When a single Ru adatom on Cu(100) with Mg in a quarter of its top layer is calculated with GGA-PBEsol (remark: not checked against measurements; the adatom is metastable, as it's lower once it enters or rearranges the surface; the added element's arrangement is assumed), the hopping diffusion barrier in the easiest direction is 0.931 eV and the barrier for exchange with a surface atom is 0.111 eV.

When a single Pd adatom on Co(0001) is calculated with r2SCAN+rVV10 (remark: this method missed its lab check on barriers), the hopping diffusion barrier in the easiest direction is 0.109 eV.

When a single Cu adatom on Mo(110) under 1.5% of biaxial tension is calculated with GGA-PBEsol (remark: not checked against measurements), the hopping diffusion barrier in the easiest direction is 0.279 eV.

When a single Cl adatom on W(110) is calculated with r2SCAN+rVV10 (remark: this method missed its lab check on barriers), the hopping diffusion barrier in the easiest direction is 0.220 eV.

When a single Ru adatom on Pt(111) is calculated with r2SCAN+rVV10 (remark: this method missed its lab check on barriers), the hopping diffusion barrier in the easiest direction is 0.251 eV.

When a single Co adatom on Pd(100) is calculated with GGA-PBEsol (remark: the same calculation in r2SCAN+rVV10 missed its lab check on barriers), the hopping diffusion barrier in the easiest direction is 1.094 eV and the barrier for exchange with a surface atom is 0.594 eV.

When a lone copper adatom on the bare (-111) facet of monoclinic-phase HfO2 is calculated with r2SCAN+rVV10 (remark: this method missed its lab check on barriers; the search for paths was incomplete; a lower route may have been missed), the hopping diffusion barrier in the easiest direction is 0.762 eV.

We ran r2SCAN+rVV10 on a single Pt adatom on bare InP(110) (remark: this method missed its lab check on barriers; the adatom is metastable, as it's lower once it enters or rearranges the surface; it may sink or react before it hops) and found that its hopping diffusion barrier in the easiest direction is 0.741 eV and its hopping diffusion barrier in the second easiest direction is 1.191 eV.

When a Mo monomer on bare TiN(100) is calculated with RPBE (remark: the same calculation in r2SCAN+rVV10 missed its lab check on barriers; the program warned about an electronic state; functionals disagree on its spin), the hopping diffusion barrier in the easiest direction is 0.387 eV.

When a single Co adatom on 1 ML pseudomorphic Pt/Ru(0001) is calculated with GGA-PBEsol (remark: not checked against measurements; the added element's arrangement is assumed), the hopping diffusion barrier in the easiest direction is 0.106 eV.

We ran rev-vdW-DF2 on a single Cu adatom on bare CoSi2(111), ending in a Si-Co-Si trilayer (remark: the same calculation in r2SCAN+rVV10 missed its lab check on barriers) and found that its hopping diffusion barrier in the easiest direction is 0.914 eV.

We ran r2SCAN+rVV10 on a single Ir adatom on Ir(111) with 25% of the surface-layer atoms replaced by Ru (remark: not checked against measurements; the added element's arrangement is assumed) and found that its hopping diffusion barrier in the easiest direction is 0.383 eV.

When a lone Ir atom adsorbed on Ta(110) with both in-plane lattice constants expanded by 1.5% is calculated with GGA-PBEsol (remark: not checked against measurements), the hopping diffusion barrier in the easiest direction is 0.827 eV.

When a single Ru adatom on monolayer MoS2 under 3% of biaxial tension is calculated with GGA-PBEsol (remark: the same calculation in r2SCAN+rVV10 missed its lab check on barriers), the hopping diffusion barrier in the easiest direction is 0.917 eV.

We ran r2SCAN+rVV10 on a single F adatom on bare α-Al2O3(0001) (remark: this method missed its lab check on barriers; may depend on the cell and k-mesh) and found that its hopping diffusion barrier in the easiest direction is 2.424 eV.

When an isolated Rh adatom on F-passivated Si(111) with one F per top-layer Si atom is calculated with rev-vdW-DF2 (remark: the same calculation in r2SCAN+rVV10 missed its lab check on barriers; it lies within the top layers, so is no ordinary adatom; an idealized termination), the hopping diffusion barrier in the easiest direction is 1.602 eV.

When an Al self-adatom on Al(110) is calculated with GGA-PBEsol (remark: the same calculation in r2SCAN+rVV10 missed its lab check on barriers), the hopping diffusion barrier in the easiest direction is 0.557 eV, the hopping diffusion barrier in the second easiest direction is 0.943 eV and the barrier for exchange with a surface atom is 0.544 eV.

We ran RPBE on a single molybdenum atom on the (100) face of iron (remark: the same calculation in r2SCAN+rVV10 missed its lab check on barriers) and found that its hopping diffusion barrier in the easiest direction is 0.240 eV and its barrier for exchange with a surface atom is 0.517 eV.

We ran rev-vdW-DF2 on a single Ti adatom on bare GaN(10-10) (remark: the same calculation in r2SCAN+rVV10 missed its lab check on barriers; the adatom is metastable, as it's lower once it enters or rearranges the surface; assumes that the spin changes freely along the path) and found that its hopping diffusion barrier in the easiest direction is 1.007 eV and its hopping diffusion barrier in the second easiest direction is 3.265 eV.

We ran RPBE on a single ruthenium atom on the (110) face of niobium (remark: the same calculation in r2SCAN+rVV10 missed its lab check on barriers) and found that its hopping diffusion barrier in the easiest direction is 0.476 eV.

When a single platinum atom on the (111) face of nickel is calculated with RPBE (remark: the same calculation in r2SCAN+rVV10 missed its lab check on barriers), the hopping diffusion barrier in the easiest direction is 0.083 eV.

When a single ruthenium atom on the (0001) face of magnesium is calculated with GGA-PBEsol (remark: the same calculation in r2SCAN+rVV10 missed its lab check on barriers; the adatom is metastable, as it's lower once it enters or rearranges the surface; functionals disagree on its spin), the hopping diffusion barrier in the easiest direction is 0.094 eV and the barrier for exchange with a surface atom is 0.045 eV.

When a single Mo adatom on 1 ML pseudomorphic Ru/Rh(111) is calculated with r2SCAN+rVV10 (remark: not checked against measurements; the program warned about an electronic state; the slab's magnetism may be an artefact; the added element's arrangement is assumed), the hopping diffusion barrier in the easiest direction is 0.500 eV.

We ran r2SCAN+rVV10 on a lone Cu atom adsorbed on Ti(0001) with both in-plane lattice constants expanded by 1.5% (remark: not checked against measurements) and found that its hopping diffusion barrier in the easiest direction is 0.049 eV.